First-principles data

monoclinic ZrO2 (P21/c), +1.6% biaxial strain in the (010) plane by GGA-PBEsol (remark: doubtful) -> CBM effective mass 2.90 mₑ
MgCdZn2S4 (#6) by GGA-PBEsol -> CBM effective mass 0.17 mₑ
CuAlTi2O6 (R3), -0.75% biaxial strain in the (0001) plane by rev-vdW-DF2 (remark: doubtful) -> CBM effective mass 2.96 mₑ
Y2ScGaN4 (#160), on the lattice of Y2ScInN4 by r²SCAN+rVV10 -> CBM effective mass 0.35 mₑ
Sc2TaVO8 (#82), -3% biaxial strain in the (001) plane, other dimensions held by GGA-PBEsol -> CBM effective mass 3.31 mₑ
Ta2O5 (#25), -0.8% biaxial strain in the (001) plane by DFT-LDA -> CBM effective mass 0.57 mₑ
BaSrZrTiO6 (Pmm2), -1.6% uniaxial strain along [001] by GGA-PBEsol -> CBM effective mass 0.60 mₑ
SrTiO3 (#194), +3.6% biaxial strain in the (0001) plane, other dimensions held by GGA-PBEsol -> CBM effective mass 0.66 mₑ [observed: SrTiO3 (Pm-3m): electron mass = 1.3 m_e (density-of-states, degenerate n-type, Schottky barrier tunnelling)]
In5AlP4As2 (#8), +1% biaxial strain in the (001) plane by PBE+D3(BJ) -> CBM effective mass 0.04 mₑ
ordered W0.75Mo0.25S2 (#44), +1.5% biaxial strain in the (010) plane by PBE+D3(BJ) (remark: doubtful) -> CBM effective mass 0.57 mₑ
Ga5AlN6 (#8) by DFT-LDA -> CBM effective mass 0.20 mₑ
GeSSe (#156) by r²SCAN (remark: doubtful: the gap is so narrow that the bands may be inverted) -> CBM effective mass 0.33 mₑ